DFT results

When a neutral Pd antisite on the In site in trigonal Pd2Au3In3 (P31m) (24-atom cell) is calculated with mBEEF, the density of states within about 0.4 eV of the Fermi level is 0.311 states/eV per atom.